Calculated properties

Within ωB97X-D3(BJ), gaseous Pt(CO)2(PH3)⁻ (doublet, anion of: dicarbonyl(phosphine)platinum) is found to have a centre-to-ligand Pt–C distance of 1.896 Å, an internuclear separation R(Pt–P) of 2.254 Å, a θ(C–Pt–C) of 136 deg and a θ_C-Pt-P of 112 deg.
Within ωB97X-D3(BJ), the gas-phase ligand exchange Pt(CH3)2(cod) + Si2H6 → PtH(CH3)(cod) + CH3SiH2SiH3 (cod: 1,5-cyclooctadiene) is found to have a first reactant's reacting Pt–C bond length of 2.06 Å, a Mayer bond order of the first reactant's reacting platinum–carbon bond of 0.93, a q_Hirshfeld(Pt) in the first reactant of 0.36 e, a separation between the Si and H atoms of the second reactant's reacting bond of 1.49 Å, a Si–H Mayer bond order in the second reactant (reacting bond) of 0.95 and a Si Hirshfeld charge (reaction site, second reactant) of 0.2 e.
Within ωB97X-D3(BJ), the gas-phase ligand exchange Pt(MeCp)(CH3)3 + SiH2I2 → Pt(MeCp)(CH3)2I + SiH2ICH3 is found to have a first reactant's reacting Pt–C bond length of 2.05 Å, a Mayer bond order of the first reactant's reacting platinum–carbon bond of 0.95, a q_Hirshfeld(Pt) in the first reactant of 0.49 e, a separation between the Si and I atoms of the second reactant's reacting bond of 2.41 Å, a Si–I Mayer bond order in the second reactant (reacting bond) of 1.18 and a silicon partial charge in reactant 2 (Hirshfeld scheme) of 0.24 e.
Within ωB97X-D3(BJ), the complex of Pt(CH₂CHCH₂)(SiH₃) with SiH₃CH₂CHCH₂ resulting from gas-phase silyl group transfer between Pt(CH₂CHCH₂)₂ and Si₂H₆ (in the singlet electronic state) is found to have a Pt–C distance (bond broken in the reaction) of 2.14 Å, a Pt-C MBO (bond broken on reaction) of 1.17, a scissile Si–Si bond distance of 4.45 Å, a Mayer index for the Si–Si bond that undergoes scission of 0.00, a distance between the Pt and Si atoms that become bonded in the reaction of 2.35 Å and a Pt-Si Mayer bond order (bond formed by the reaction) of 0.90.
Within ωB97X-D3(BJ), the product complex of the gas-phase ligand exchange Pt(CH3)2(cod) + BH3 → PtH(CH3)(cod) + BH2CH3 (singlet; cod: 1,5-cyclooctadiene) is found to have a Pt–C distance (bond broken in the reaction) of 3.44 Å, a Pt-C MBO (bond broken on reaction) of 0.00, a B–H distance (bond broken in the reaction) of 1.32 Å, a B-H MBO (bond broken on reaction) of 0.60, a distance between the Pt and H atoms that become bonded in the reaction of 1.84 Å and a Pt-H Mayer bond order (bond formed by the reaction) of 0.35.
Within ωB97X-D3(BJ), gaseous Pt(CO)2(PF3)⁻ (doublet, anion of: dicarbonyl(trifluorophosphine)platinum) is found to have a centre-to-ligand Pt–C distance of 1.910 Å, an internuclear separation R(Pt–P) of 2.158 Å, a θ(C–Pt–C) of 126 deg and a θ_C-Pt-P of 117 deg.
gaseous Pt(CO)2⁻ (doublet, anion of: dicarbonylplatinum) was studied in ωB97X-D3(BJ), where its centre-to-ligand Pt–C distance equals 1.885 Å and its θ(C–Pt–C) equals 180 deg.
gaseous Pt(CO)4 was studied in PBE0-D3(BJ), where its r(Pt-C) between the central atom and the ligand equals 1.951 Å, its IAO partial charge of the central Pt atom equals 0.85 e and its atoms-in-molecules (AIM) charge of the central Pt atom equals 0.33 e.
the product complex of the gas-phase ligand exchange Pt(CH3)2(cod) + AlH3 → PtH(CH3)(cod) + AlH2(CH3) (singlet; cod: 1,5-cyclooctadiene) was studied in ωB97X-D3(BJ), where its Pt–C distance (bond broken in the reaction) equals 4.01 Å, its Pt-C MBO (bond broken on reaction) equals 0.00, its Al–H distance (bond broken in the reaction) equals 1.79 Å, its Al-H MBO (bond broken on reaction) equals 0.45, its distance between the Pt and H atoms that become bonded in the reaction equals 1.77 Å and its Pt-H Mayer bond order (bond formed by the reaction) equals 0.47.
the transition state of the gas-phase ligand metathesis of Pt(CH₂CHCH₂)₂ with SiH₂Cl₂ yielding Pt(CH₂CHCH₂)Cl and SiH₂ClCH₂CHCH₂ (elementary reaction 2 of 2 in the spin-singlet route) was studied in ωB97X-D3(BJ), where its Pt–C distance (bond broken in the reaction) equals 2.21 Å, its Pt-C MBO (bond broken on reaction) equals 0.43, its Si–Cl distance (bond broken in the reaction) equals 3.51 Å, its Si-Cl MBO (bond broken on reaction) equals 0.02, its distance between the Pt and Cl atoms that become bonded in the reaction equals 2.32 Å and its Pt-Cl Mayer bond order (bond formed by the reaction) equals 0.81.
Within ωB97X-D3(BJ), the transition state of the gas-phase insertion Pt(CH3)3Cp + SiH2 → Pt(SiH2CH3)(CH3)2Cp (reaction path with 2S+1 = 1) is found to have a length of the breaking Pt–C bond of 2.09 Å, a Mayer bond order for the Pt-C bond being cleaved of 0.86, a forming Pt–Si bond length of 2.61 Å, a MBO of the forming Pt–Si bond of 0.49, a forming Si–C bond length of 2.65 Å and a MBO of the forming Si–C bond of 0.20.
Within ωB97X-D3(BJ), the gas-phase protolysis Pt(MeCp)(CH3)3 + HI → Pt(CH3)3I + MeCpH (MeCpH: 1-methylcyclopentadiene) is found to have a first reactant's reacting Pt–C bond length of 2.31 Å, a Mayer bond order of the first reactant's reacting platinum–carbon bond of 1.36, a q_Hirshfeld(Pt) in the first reactant of 0.49 e, a separation between the H and I atoms of the second reactant's reacting bond of 1.61 Å and a H–I Mayer bond order in the second reactant (reacting bond) of 0.99.
Within ωB97X-D3(BJ), the gas-phase protolysis Pt(CH3)2(cod) + HI → Pt(CH3)(cod)I + CH4 (cod: 1,5-cyclooctadiene) is found to have a first reactant's reacting Pt–C bond length of 2.06 Å, a Mayer bond order of the first reactant's reacting platinum–carbon bond of 0.93, a q_Hirshfeld(Pt) in the first reactant of 0.36 e, a separation between the H and I atoms of the second reactant's reacting bond of 1.61 Å and a H–I Mayer bond order in the second reactant (reacting bond) of 0.99.
gaseous Pt(CO)2(NCMe) (name: (acetonitrile)dicarbonylplatinum) was studied in ωB97X-D3(BJ), where its centre-to-ligand Pt–C distance equals 1.895 Å, its internuclear separation R(Pt–N) equals 2.218 Å, its θ(C–Pt–C) equals 129 deg and its θ_C-Pt-N equals 116 deg.
the gas-phase protolysis Pt(CH2CHCH2)2 + HCOOH → Pt(CH2CHCH2)(HCOO) + CH3CHCH2 was studied in ωB97X-D3(BJ), where its first reactant's reacting Pt–C bond length equals 2.11 Å, its Mayer bond order of the first reactant's reacting platinum–carbon bond equals 1.77, its q_Hirshfeld(Pt) in the first reactant equals 0.27 e, its separation between the H and O atoms of the second reactant's reacting bond equals 0.97 Å and its H–O Mayer bond order in the second reactant (reacting bond) equals 0.95.